K3As (tripotassium arsenide) [P6_3/mmc, No. 194] | r2SCAN | calculated Kane energy at the minimum direct band gap 1.39 eV
B4P4N4Se3 [C2/m, No. 12] | r2SCAN | calculated Kane energy at the minimum direct band gap 0.01 eV
Ag2BeGeTe4 [I-4, No. 82], gap: HSE06, wavelength: 589, thickness: 500 | r2SCAN+rVV10 | calculated Kane energy at the minimum direct band gap 2.34 eV
K2S5 (dipotassium pentasulfide) [P2_12_12_1, No. 19] | r2SCAN+rVV10 | calculated Kane energy at the minimum direct band gap 0.09 eV
Th3ZrO8 [I-42m] | r2SCAN | calculated Kane energy at the minimum direct band gap 0.07 eV
TiS2 (titanium disulphide) [P-3m1, No. 164], gap: HSE06, wavelength: 589, thickness: 500 | r2SCAN | calculated Kane energy at the minimum direct band gap 2.01 eV
KGa3 [I-4m2, No. 119] | r2SCAN | calculated Kane energy at the minimum direct band gap 0.29 eV | calculated absorption onset relative to the band gap 0.11 eV
Ba3Ti2O7 [I4/mmm, No. 139] | r2SCAN | calculated Kane energy at the minimum direct band gap 0.42 eV